DFT (PBEsol) predicts that the band of the O-H stretch of hydrogen-bonded OH bonded to Si (the higher in wavenumber of 2 such; one mode per cell) at the reacting site before the step O-H* + O-Hf(OH)3* → (O)2Hf(OH)2* + H2O (earlier: HfCl4 binds at O-H and loses Cl as HCl, then H2O replaces the grafted group's Cl with OH, releasing HCl (three times)) on amorphous SiO2 with 4.1 OH/nm² (1.5 nm² cell) (remark: such values missed their lab check in r2SCAN+rVV10; one small patch, and a learned potential made the glass) has a harmonic vibrational frequency of 3341 cm-1.
r2SCAN+rVV10 gives the band of the bend of OH bonded to two Al (the highest in wavenumber of 3 such; one mode per cell) at the reacting site after the step O-H* + O-MoF5* → (O)2MoF4* + HF (earlier: MoF6 binds at O-H and loses F as HF) on (0001)-oriented α-Al2O3 with a hydroxylated surface (15.3 bridging OH sites/nm²) (1.4 nm² cell) (remark: such values missed their lab check in r2SCAN+rVV10; the product may have lower forms) a harmonic vibrational frequency of 1058 cm-1 and a harmonic vibrational frequency upon H-to-D isotopic substitution of 797 cm-1.
DFT (PBEsol) predicts that the band of the rock of CH3 bonded to three Ru (the lower in wavenumber of 2 such; one mode per cell) at the reacting site after the step InMe3 → InMe2* + Me* on clean Ru(0001) (1.0 nm² cell) (remark: such values missed their lab check in r2SCAN+rVV10; the product may have lower forms) has a harmonic vibrational frequency of 393 cm-1.
DFT (PBEsol) predicts that the band of the O-H stretch of weakly hydrogen-bonded OH bonded to Ga and In (one mode per cell) at the reacting site after the step O-H* + O-SiMe2(NMe2)* → (O)2SiMe2* + HNMe2 (earlier: SiMe2(NMe2)2 binds at O-H and loses NMe2 as HNMe2) on amorphous InGaZnO4 with 6.9 OH/nm² (1.2 nm² cell) (remark: such values missed their lab check in r2SCAN+rVV10; one small patch, and a learned potential made the glass; the product may have lower forms) has a harmonic vibrational frequency of 3548 cm-1.
DFT (PBEsol) gives the band of the N-H stretch of NH bonded to two Si (one mode per cell) at the reacting site before the step N-HfCl(NH2)2* + NH3 → N-Hf(NH2)3* + HCl (earlier: HfCl4 binds at N-H and loses Cl as HCl, then NH3 replaces the grafted group's Cl with NH2, releasing HCl (twice)) on β-Si3N4(0001) with 6.0 NH2/nm² and 6.0 NH/nm² (1.5 nm² cell) (remark: such values missed their lab check in r2SCAN+rVV10) a harmonic vibrational frequency of 3309 cm-1.
r2SCAN+rVV10 predicts that the band of the Mo-O stretch of O bonded to C and three Mo (mixed with the skeletal bend at Mo bonded to 10 Mo and O; the lower in wavenumber of 2 such; one mode per cell) at the reacting site before the step OMe* → O* + CH3* (earlier: OMe is adsorbed alone) on bare Mo(110) (1.1 nm² cell) (remark: such values missed their lab check in r2SCAN+rVV10) has a harmonic vibrational frequency of 323 cm-1 and a harmonic vibrational frequency upon H-to-D isotopic substitution of 309 cm-1.
HSE06 at r2SCAN's lattice predicts that the H_{i}–La_{Hf} complex in baddeleyite-type HfO2 (charge -2, C1 symmetry, local vibrational mode: the highest of 3) has a harmonic frequency calculated in the 96-atom host supercell with one k-point of 1352 cm-1.
RPBE at r2SCAN's lattice predicts that the Si_{Ge}–Hf_{Ge} complex in hexagonal GeO2 (charge 0, C1 symmetry, local vibrational mode: the 2nd highest of 9, mainly a stretch of O-Si) (remark: its lab check passed, but had no case like this; may lie within the host's longitudinal optical band) has a harmonic frequency of 982 cm-1.